Computed values

When Co3S4 (Fd-3m) is measured, the density is 4.8772 g/cm³ (linnaeite, spinel type, 298 K, X-ray diffraction). With DFT-PBE, we obtain for spinel cobalt(II,III) sulfide a crystal density of 5.05 g/cm3, a formation energy ΔEcp relative to the most competing phases of -10 meV/atom, an atomization energy per atom of 4.35 eV/atom and a D(EF) of 0.79 per eV per atom.

With DFT (r2SCAN), we obtain for RhPb2 (I4/mcm) a crystal density of 12.90 g/cm3, a formation energy ΔEcp relative to the most competing phases of 7 meV/atom and a D(EF) of 0.50 per eV per atom.